Compound; Symmetry; Theory; Calculated energy band gap [eV]
LiSr2TiN3; P4/nmm, tetragonal; HSE06 hybrid DFT; 0.53
Na2BaO2; P-3m1, trigonal; HSE06 hybrid DFT; 4.28